Simulation summary

Compound, Space group, Case, Method, Result
Sc5Ge3, "Fmmm, No. 69", "Zr dopant on a Sc site (14-fold site), 1 in 20", HSE, density of states within about 0.4 eV of the Fermi level 0.691 states/eV per atom
ZrMo2SiC4, "P3m1, No. 156", -, GGA-PBEsol, elastic constant C33 308.7 GPa; elastic constant C44 64.16 GPa; Poisson's ratio (Hill average) 0.339; longitudinal speed of sound in a polycrystal 7.159 km/s; transverse speed of sound in a polycrystal 3.537 km/s; elastic Debye temperature 507.2 K